Computed values

With r²SCAN, we obtain for a Ga atom (bonded to 4 O; to 5 O without the defect; 2.25 Å from the defect) at an O vacancy (charge 0; the missing O was bonded to 3 Ga; nearest metals Ga at 1.6 Å, Ga at 1.7 Å, Ga at 2.3 Å, Ga at 3.2 Å and Ga at 3.3 Å) in amorphous oxide of Ga and Zn in the atomic ratio 5:1 (remark: not checked against measurements; a learned potential made the glass; includes a lasting rearrangement of the glass; with the core hole its sign may differ) an initial-state Ga 1s core-level binding energy shift relative to the Ga average in the defect-free film of 0.36 eV and a Ga 1s binding energy shift without final-state effects, relative to the same atom in the absence of the defect of -0.03 eV.
With r²SCAN, we obtain for a Ga atom (bonded to 4 O and 1 H; to 4 O without the defect; 1.79 Å from the defect) at an O vacancy with one H 2.5 Å away (charge -1; as H on metal; the missing O was bonded to 1 Ga and 3 Zn; the metals nearest to the vacant site are Ga at 1.6 Å, Zn at 1.6 Å, Zn at 1.7 Å, Zn at 2.5 Å and Ga at 3.2 Å) in amorphous oxide of Ga and Zn in the atomic ratio 1:5 (remark: not checked against measurements; a learned potential made the glass; metals trap two of the electrons, and in HSE06 such forms are almost never as stable as charge +1; without the cell's charged background, about 0.2 eV higher per unit of positive charge; with the core hole its sign may differ) an initial-state Ga 1s core-level binding energy shift relative to the Ga average in the defect-free film of -0.03 eV and a Ga 1s binding energy shift without final-state effects, relative to the same atom in the absence of the defect of 0.03 eV.
With r²SCAN, we obtain for a Ga atom (bonded to 4 O; 3.02 Å from the defect) at an O vacancy (charge +2; the missing O was bonded to 3 Ga; nearest metals Ga at 2.2 Å, Ga at 2.5 Å, Ga at 2.5 Å, Ga at 3.0 Å and Ga at 3.6 Å) in Ga2O3 in the amorphous phase (remark: not checked against measurements; a learned potential made the glass; without the cell's charged background, about 0.2 eV higher per unit of positive charge; with the core hole its sign may differ) an initial-state Ga 1s core-level binding energy shift relative to the Ga average in the defect-free film of 0.06 eV and a Ga 1s binding energy shift without final-state effects, relative to the same atom in the absence of the defect of 0.04 eV.
Calculations on a Ga atom (bonded to 5 O; to 4 O without the defect; 2.98 Å from the defect) at interstitial H (charge -1; as H on metal; nearest metals Ga at 1.6 Å, Zn at 1.8 Å, Ga at 3.0 Å, Ga at 3.1 Å and Ga at 3.2 Å) in amorphous oxide of Ga and Zn in the atomic ratio 2:1 with r²SCAN (remark: not checked against measurements; a learned potential made the glass; usually not the lowest form at this charge; includes a lasting rearrangement of the glass; without the cell's charged background, about 0.2 eV higher per unit of positive charge; with the core hole its sign may differ) yield an initial-state Ga 1s core-level binding energy shift relative to the Ga average in the defect-free film of -0.09 eV and a Ga 1s binding energy shift without final-state effects, relative to the same atom in the absence of the defect of 0.00 eV.
Calculations on a Ga atom (neighbours O at 1.85, 1.88, 1.89 and 1.91 Å; nearest metal Zn at 2.93 Å; 2.15 Å from the defect) at an O vacancy (charge +2; the missing O was bonded to 1 In and 2 Ga; nearest metals Ga at 1.9 Å, In at 2.0 Å, Ga at 2.2 Å, In at 2.9 Å and Ga at 3.6 Å) in amorphous In-Ga-Zn oxide (In:Ga:Zn = 2:3:1) with r²SCAN (remark: not checked against measurements; a learned potential made the glass; includes a lasting rearrangement of the glass; without the cell's charged background, about 0.2 eV higher per unit of positive charge; with the core hole its sign may differ) yield an initial-state Ga 1s core-level binding energy shift relative to the Ga average in the defect-free film of 0.47 eV and a Ga 1s binding energy shift without final-state effects, relative to the same atom in the absence of the defect of 0.49 eV.
Calculations on a Ga atom (bonded to 5 O; 3.11 Å from the defect) at interstitial H (charge -1; as H on metal; nearest metals Ga at 1.5 Å, Ga at 1.9 Å, Ga at 2.8 Å, In at 3.0 Å and Ga at 3.1 Å) in amorphous oxide of In and Ga in the atomic ratio 1:2 with r²SCAN (remark: not checked against measurements; a learned potential made the glass; usually not the lowest form at this charge; without the cell's charged background, about 0.2 eV higher per unit of positive charge; with the core hole its sign may differ) yield an initial-state Ga 1s core-level binding energy shift relative to the Ga average in the defect-free film of 0.03 eV and a Ga 1s binding energy shift without final-state effects, relative to the same atom in the absence of the defect of 0.10 eV.
With r²SCAN, we obtain for a Ga atom (bonded to 4 O; 3.10 Å from the defect) at interstitial H (charge +1; as a hydroxyl; nearest metals Zn at 2.4 Å, Zn at 2.5 Å, Zn at 2.5 Å, Ga at 3.0 Å and Zn at 3.0 Å) in amorphous oxide of Ga and Zn in the atomic ratio 1:1 (remark: not checked against measurements; a learned potential made the glass; without the cell's charged background, about 0.2 eV higher per unit of positive charge; with the core hole its sign may differ) an initial-state Ga 1s core-level binding energy shift relative to the Ga average in the defect-free film of -0.47 eV and a Ga 1s binding energy shift without final-state effects, relative to the same atom in the absence of the defect of 0.17 eV.
With r²SCAN, we obtain for a Ga atom (with a share of the trapped electrons; neighbours O at 1.85, 1.86 and 1.92 Å; nearest metal Ga at 2.44 Å; 4.18 Å from the defect) at interstitial H (charge -1; as a hydroxyl; nearest metals Ga at 2.6 Å, Ga at 2.6 Å, Ga at 2.7 Å, Ga at 2.8 Å and Ga at 3.0 Å) in amorphous oxide of In and Ga in the atomic ratio 1:5 (remark: not checked against measurements; a learned potential made the glass; metals trap two of the electrons, and in HSE06 such forms are almost never as stable as charge +1; includes a lasting rearrangement of the glass; without the cell's charged background, about 0.2 eV higher per unit of positive charge; with the core hole its sign may differ) an initial-state Ga 1s core-level binding energy shift relative to the Ga average in the defect-free film of 0.00 eV and a Ga 1s binding energy shift without final-state effects, relative to the same atom in the absence of the defect of -0.47 eV.
Calculations on a Ga atom (bonded to 4 O; 3.00 Å from the defect) at an O vacancy holding one H (charge +1; as H on metal; the missing O was bonded to 2 In and 1 Ga; nearest metals Ga at 1.9 Å, In at 2.1 Å, In at 2.4 Å, Ga at 3.0 Å and In at 3.1 Å) in amorphous oxide of In and Ga in the atomic ratio 2:1 with r²SCAN (remark: not checked against measurements; a learned potential made the glass; without the cell's charged background, about 0.2 eV higher per unit of positive charge; with the core hole its sign may differ) yield an initial-state Ga 1s core-level binding energy shift relative to the Ga average in the defect-free film of 0.42 eV and a Ga 1s binding energy shift without final-state effects, relative to the same atom in the absence of the defect of 0.03 eV.
Calculations on a Ga atom (bonded to 5 O; 3.30 Å from the defect) at an O vacancy (charge +2; the missing O was bonded to 1 In and 2 Ga; nearest metals Ga at 2.6 Å, In at 2.6 Å, Ga at 2.8 Å, Ga at 3.0 Å and Ga at 3.2 Å) in amorphous In-Ga-Zn oxide (In:Ga:Zn = 1:4:1) with r²SCAN (remark: not checked against measurements; a learned potential made the glass; without the cell's charged background, about 0.2 eV higher per unit of positive charge; with the core hole its sign may differ) yield an initial-state Ga 1s core-level binding energy shift relative to the Ga average in the defect-free film of -0.45 eV and a Ga 1s binding energy shift without final-state effects, relative to the same atom in the absence of the defect of 0.03 eV.
Calculations on a Ga atom (bonded to 4 O; 2.93 Å from the defect) at an O vacancy holding one H (charge +1; as H on metal; the missing O was bonded to 1 Ga and 3 Zn; nearest metals Zn at 1.8 Å, Zn at 2.0 Å, Zn at 2.3 Å, Ga at 2.9 Å and Zn at 3.4 Å) in amorphous 2:1:3 indium-gallium-zinc oxide with r²SCAN (remark: not checked against measurements; a learned potential made the glass; without the cell's charged background, about 0.2 eV higher per unit of positive charge; with the core hole its sign may differ) yield an initial-state Ga 1s core-level binding energy shift relative to the Ga average in the defect-free film of -0.02 eV and a Ga 1s binding energy shift without final-state effects, relative to the same atom in the absence of the defect of 0.17 eV.
With r²SCAN, we obtain for a Ga atom (bonded to 4 O; 3.14 Å from the defect) at an O vacancy with one H 2.3 Å away (charge -1; as H on metal; the missing O was bonded to 2 In and 2 Zn; the metals nearest to the vacant site are Zn at 1.6 Å, In at 1.8 Å, Zn at 1.9 Å, In at 2.3 Å and Ga at 3.4 Å) in non-crystalline InGaZnO4 formed by cooling at 270 kelvin per picosecond (remark: not checked against measurements; a learned potential made the glass; it may ionize in a larger cell; metals trap two of the electrons, and in HSE06 such forms are almost never as stable as charge +1; without the cell's charged background, about 0.2 eV higher per unit of positive charge; with the core hole its sign may differ) an initial-state Ga 1s core-level binding energy shift relative to the Ga average in the defect-free film of 0.11 eV and a Ga 1s binding energy shift without final-state effects, relative to the same atom in the absence of the defect of -0.16 eV.